[RPBE on r²SCAN geometries] BN (F-43m), B primary knock-on atom (PKA), struck atom bonded to 4 N, 97.2 eV transferred, single event, 184 atoms per cell, 0 K, initial momentum along [-1 0.15 0.55], 46° off the direction to a bonded atom, N lying 2.9 Å downrange at a lateral offset of 0.7 Å (remark: not checked against measurements): highest potential energy of any trajectory frame, referenced to the ideal crystal = 78.27 eV